[PET-OMat-S (machine-learned potential)] As₃Ga₅InP₃ (space group Pm, #6), S_P center (next to 3 Ga and 1 In), 1 of 6 replaced: substitution energy E_sub = -0.03 eV
[DFT (PBEsol)] ordered Hf₀.₂₅Ti₀.₇₅O₂ (space group C222, #21), N_O center (site 2 of 3), 1 of 24 replaced: substitution energy E_sub = 5.07 eV
[SevenNet-l3i5 (machine-learned potential)] AlGa₂InSb₄ (space group Pmm2, #25), Te_Sb center (next to 2 Ga and 2 In), 1 of 16 replaced: substitution energy E_sub = -0.32 eV
[MACE-MPA-0 (machine-learned potential)] Hf₂O₈SiSn (space group I4̄m2, #119), Ta_Hf center (4-fold site), 1 of 4 replaced: substitution energy E_sub = 2.17 eV
[DFT (r2SCAN)] PdTeSe (space group P3m1), S substituting for Se, 1 in 9: substitution energy E_sub = 0.18 eV
[DFT (PBE)] Cs₆S₆SnZn (space group Cm, #8), P_S center (site 2 of 4), 1 of 12 replaced (remark: doubtful: it includes the strain energy of another functional's geometry): substitution energy E_sub = 2.33 eV
[PBE+D3(BJ)] Mo₃S₄SeTe (space group Cm, #8), P_S center (site 1 of 4), 1 of 20 replaced: substitution energy E_sub = 1.54 eV
[DFT (r2SCAN)] rock-salt ZrN (space group Fm-3m), P substituting for N, 1 in 16: substitution energy E_sub = 3.18 eV
[rVV10] Ge₃SSe₃Sn (space group Pm, #6), Bi_Se center (next to 2 Ge and 1 Sn), 1 of 12 replaced: substitution energy E_sub = 1.70 eV
[MACE-MPA-0 (machine-learned potential)] α-AuSe, Br_Se center (site 1 of 2), 1 of 12 replaced (remark: doubtful: it includes the strain energy of another functional's geometry): substitution energy E_sub = 0.06 eV
[revTPSS] B1 CNb, Ta_Nb center, 1 of 16 replaced (remark: doubtful: it includes the strain energy of another functional's geometry): substitution energy E_sub = -0.07 eV
[DFT (PBE)] Ga₇Te₁₀ (space group R32, #155), Cl_Te center (site 2 of 5), 1 of 20 replaced: substitution energy E_sub = -0.38 eV
[DFT (PBE)] VCoSi (space group F-43m), Ga substituting for Si, 1 in 8: substitution energy E_sub = 1.59 eV
[r²SCAN+rVV10] MgS (space group P6₃mc, #186), Ag_Mg center (site 1 of 2), 1 of 16 replaced (remark: doubtful: it includes the strain energy of another functional's geometry): substitution energy E_sub = 4.24 eV
[DFT (r2SCAN)] CoGeMgO₄ (space group Imma, #74), Ga_Ge center, 1 of 4 replaced (remark: doubtful: it includes the strain energy of another functional's geometry): substitution energy E_sub = -0.03 eV
[PET-OMat-S (machine-learned potential)] tetradymite-type Sb₂SeTe₂ (space group R3̄m, #166), I_Te center, 1 of 14 replaced (remark: doubtful: it includes the strain energy of another functional's geometry): substitution energy E_sub = -0.13 eV
[DFT (PBE)] AlAsIn₂Sb₂ (space group P3m1, #156), Sn_In center (next to 1 As and 3 Sb), 1 of 8 replaced (remark: doubtful): substitution energy E_sub = 0.55 eV
[DFT (PBE)] ordered Ga₀.₅Al₁.₅O₃ (space group R3, #146), Zn_Ga center, 1 of 4 replaced (remark: doubtful: it includes the strain energy of another functional's geometry): substitution energy E_sub = 2.87 eV
[MACE-MPA-0 (machine-learned potential)] AsHgK (space group P6₃/mmc, #194), In_Hg center, 1 of 8 replaced: substitution energy E_sub = 0.27 eV
[DFT (PBE)] CaCeZr2O7 (space group Imma), Sb substituting for Zr (site 2 of 2), 1 in 8: substitution energy E_sub = 5.14 eV
[DFT (PBEsol)] ordered In₀.₂₅Ga₀.₇₅Sb (space group P4̄3m, #215), Sn_Ga center, 1 of 12 replaced (remark: doubtful): substitution energy E_sub = 0.71 eV
[PBE+D3(BJ)-ATM] CdMg5Te6 (space group C2), Al substituting for Mg (site 3 of 3), 1 in 15: substitution energy E_sub = 1.41 eV
[DFT (PBE)] alpha-Ga₄GeO₈ (space group C2/m, #12), Si_Ga center (6-fold site), 1 of 8 replaced: substitution energy E_sub = -0.38 eV
[DFT (PBEsol)] AlAsGaN (space group R3m, #160), Hg_Al center, 1 of 7 replaced: substitution energy E_sub = 0.96 eV
[LAK] Al₃Ga₂InN₆ (space group P1, #1), Mg_Ga center (site 2 of 2), 1 of 4 replaced (remark: doubtful: it includes the strain energy of another functional's geometry): substitution energy E_sub = 1.45 eV
[vdW-DF] BrPZn₂ (space group R3m, #160), Si_P center, at a (0001) biaxial strain of +1% (ordered structure's axes), site fraction 1/7 (remark: doubtful: it includes the strain energy of another functional's geometry): substitution energy E_sub = 1.72 eV
[DFT (PBEsol)] Ru₂Si₂Y (space group I4/mmm, #139), Al_Si center, 1 of 10 replaced: substitution energy E_sub = 1.39 eV
[DFT (LDA)] α-INTi, Cl_I center, 1 of 8 replaced (remark: doubtful: it includes the strain energy of another functional's geometry): substitution energy E_sub = -0.87 eV
[DFT (PBEsol)] CaS (space group R3̄m, #166), P_S center, +1.2% biaxial strain in the (111) plane, 1/16 doping (remark: doubtful: it includes the strain energy of another functional's geometry): substitution energy E_sub = 3.55 eV
[DFT (PBEsol)] Li₄Nb₃Ti (space group R3̄m, #166), Mn_Li center (site 1 of 2), -1% biaxial strain in the (111) plane, 1/16 doping: substitution energy E_sub = -2.13 eV
[PET-MAD-S 1.6 (machine-learned potential)] TaWMoN3 (space group P3m1), Bi substituting for Ta, 1 in 4: substitution energy E_sub = 6.21 eV
[PW91] Al₂InSb₃ (space group P1, #1), Sn_Al center (site 2 of 4), 1 of 8 replaced (remark: doubtful: it includes the strain energy of another functional's geometry): substitution energy E_sub = 0.93 eV